Computed values

With MS-B86bl, we obtain for Cu2PtCo (space group I4/mmm) a density of electronic states g(E) within roughly 0.2 eV on either side of the Fermi level of 0.520 states/eV per atom, a mean Fermi speed of 4.913 10⁵ m/s, a DOS spin polarization near EF of -41.64 % and a maximum site-projected spin moment of 2.146 μ_B.
With AM05, we obtain for Cu5Au4Ni (space group P4/mmm) a density of electronic states g(E) within roughly 0.2 eV on either side of the Fermi level of 0.363 states/eV per atom.
Calculations on AlCd2AgSe4 (space group I-42m) with DFT-r2SCAN yield a V/N of 26.7 Å^3/atom.
With DFT-r2SCAN, we obtain for a (001)-oriented surface of Pt4Fe3Ti2 (space group C2/m) (23.0 Å thin film) (remark: doubtful) a total magnetic moment per atom of 0.97 Bohr magnetons per atom.